[transition-state theory on rev-vdW-DF2//r2SCAN+rVV10] clean (100) surface of TiN, RuO4 adsorbed on a full inhibitor layer of ethanethiol (bound by EtSH → C2H5S* + ½ H2; 5.0 per nm²), 1.78 nm² cell (remark: not checked against measurements; the adsorbed precursor is ionized, so this holds only at about one per cell; with estimated vibrations): Arrhenius activation energy of molecular desorption (250 °C) = 0.46 eV, log10 of the rate constant of molecular desorption in s⁻¹ (150 °C) = 9.9, log10 of the rate constant of molecular desorption in s⁻¹ (250 °C) = 11.0, log10 of the rate constant of molecular desorption in s⁻¹ (350 °C) = 11.7
[DFT-HSE06] As• defect bonded to one each of Al, Ga and In near the Al2O3/In0.5Ga0.5As(001) (As-terminated) interface, 1.1 Å into the In0.5Ga0.5As from interface 1, the upper As-terminated (001) face of In0.5Ga0.5As against Al2O3, total charge 0, reaction: among the atoms of As• + HF, a step that breaks F-H and forms As-H (remark: one path at one site in one model; a more direct path may be much lower; not checked against measurements): forward barrier = 0.09 eV, reverse barrier = 0.77 eV
[r2SCAN on r2SCAN+rVV10 geometries] clean (111) surface of platinum, surface Pt atom (bonded to 9 Pt, and to Mo of the adsorbate; 0.1 Å above the adsorbate-free surface's top heavy atom) beside the adsorbed product of the step MoO2Cl2 → MoO2Cl* + Cl*, coverage 0.94 per nm² (remark: the program warned about the relaxation's electronic state; the product may have lower forms): Bader charge of Pt (ground state) = -0.27 e, Bader charge of Pt (with the core hole, counting its charge) = -0.21 e
[DFT-PBEsol] B2 nickel monoaluminide [Pm-3m], Sc_Ni (remark: not checked against measurements): relaxation volume = 13.6 Å³, slope of the formation energy with tensile biaxial strain in the (001) plane = -102 meV/%, slope of the formation energy with tensile strain under uniaxial stress along [100] = -31 meV/%
[r2SCAN+rVV10] substrate-free brookite-type TiO2 film ((001) orientation, 6 cation layers), indexed on a 9.2 × 5.4 × 5.1 Å cell, with 1 H2O taken up on each face per 50 Å² cell (remark: not checked against measurements; sensitive to the arrangement of H; the k-mesh can miss a band edge): electron affinity (from the bulk band edge, mean of both faces) = 4.85 eV
[DFT-r2SCAN] amorphous indium gallium zinc oxide with an atomic ratio of In:Ga:Zn = 3:1:2, O atom (bonded to 2 In and 1 Zn; to 2 In and 2 Zn without the defect; 2.47 Å from the defect) at interstitial H (charge +1; as a hydroxyl; nearest metals Zn at 2.5 Å, In at 2.5 Å, Zn at 2.7 Å, In at 2.8 Å and Ga at 3.5 Å) (remark: not checked against measurements; a learned potential made the glass; includes a lasting rearrangement of the glass; without the cell's charged background, about 0.2 eV higher per unit of positive charge; with the core hole its sign may differ): initial-state O 1s binding-energy shift (relative to its element's mean in the defect-free film) = 0.04 eV, initial-state O 1s binding-energy shift (relative to the same atom without the defect) = -0.33 eV
[harmonic transition-state theory on r2SCAN+rVV10//rev-vdW-DF2] dissociation of adsorbed Ru(cyclo[CH2CHCHCHCHCH])(CO)3 into Ru(CO)3* and cyclo[CH2CHCHCHCHCH]* on Ru(10-11) (remark: the same calculation in rev-vdW-DF2 missed its lab check on barriers; the barrier may be too low, as DFT didn't follow the whole path): log10 of the forward rate constant in s⁻¹ (200 °C) = 10.8, log10 of the forward rate constant in s⁻¹ (300 °C) = 11.3, log10 of the forward rate constant in s⁻¹ (400 °C) = 11.6
[ωB97X-D3(BJ)] first-order saddle point on the gas-phase potential energy surface for SiCl3(CH2CH2CH3) + Si(NH2)(OSiH3)3 → SiCl2(NH2)(CH2CH2CH3) + SiCl(OSiH3)3, singlet path, step 2 of 2; second reactant: a molecular model of an amino group on oxide; surface modeled: silicon oxynitride: Si-Cl distance (bond that the reaction breaks) = 3.74 Å, Si-Cl Mayer bond order (bond that the reaction breaks) = 0.03, Si-N distance (bond that the reaction breaks) = 1.87 Å, Si-N Mayer bond order (bond that the reaction breaks) = 0.81, Si-N distance (bond that the reaction forms) = 1.81 Å, Si-N Mayer bond order (bond that the reaction forms) = 0.97
[HISS] wurtzite AlN [P63mc], Ge on N's site, net spin 3 μB at charge +2 and 2 μB at charge +1: mass-weighted displacement ΔQ between the charge states (+2/+1) = 1.76 amu^½ Å, largest displacement of an atom between the charge states (+2/+1) = 0.15 Å
[RPBE-D3//r2SCAN+rVV10] AlMe3 adsorbed on 4H-SiC(000-1), with one H on each top C atom, coverage 1.02 per nm², intact (remark: not checked against measurements): adsorption energy (against half a free Al2Me6 molecule) = -0.11 eV
[HSE06 (partly with r2SCAN force constants) + T-matrix and Boltzmann transport] diamond-cubic germanium, Ca_Ge, charge -2, Ca relaxed off the site, like an interstitial beside a vacancy, no free-carrier scattering, 1e20 defects/cm³ (remark: the same calculation in r2SCAN missed its lab check on dopants that give free carriers; from a small supercell, whose images affect the defect strongly): reduction of the lattice thermal conductivity at 300 K = 61 %, added thermal resistivity at 300 K = 23 m K/kW
[DFT-HSE06] diamond cubic silicon [Fd-3m], Au_Si, net spin 2 μB at charge +1 and 1 μB at charge 0 (remark: the spin is unsure; such values missed their lab check): relaxation energy (charge +1, from the geometry of charge 0) = 0.14 eV, Huang Rhys factor (charge +1, from the geometry of charge 0) = 8.1, effective phonon energy (charge +1, along the +1/0 configuration coordinate) = 17 meV, relaxation energy (charge 0, from the geometry of charge +1) = 0.09 eV, Huang Rhys factor (charge 0, from the geometry of charge +1) = 5.3, effective phonon energy (charge 0, along the +1/0 configuration coordinate) = 17 meV